Be17Ta2 (R-3m), neutral beryllium vacancy (10-fold site), 38-atom host supercell, Ta-rich regime | HSE06 (remark: doubtful: it includes the strain energy of another functional's geometry) | E_form: 1.40 eV